{"formula": "ZnO (P63mc) with Ce on 2.08% of the Zn sites (8.8×10²⁰ cm⁻³)", "case": "periodic array of neutral dopants, at the undoped r2SCAN lattice, site symmetry m, no spin-orbit coupling", "xc": "r2SCAN meta-GGA", "remark": "the same calculation in HSE06 missed its lab check; another form is close in energy, and other methods may prefer it; the relaxation didn't fully converge", "calculated doping-induced band gap change between the host-like band edges [eV]": 0.043}
{"formula": "1.4×10²¹ cm⁻³ Zn-doped GaAlAs2 (P-4m2 host, Al-site dopant fraction 12.5%)", "case": "atomically ordered alloy, neutral dopants on a regular lattice, r2SCAN cell of the dopant-free crystal, SOC off", "xc": "r2SCAN meta-GGA", "remark": "the same calculation in HSE06 missed its lab check", "calculated doping-induced band gap change between the host-like band edges [eV]": -0.084}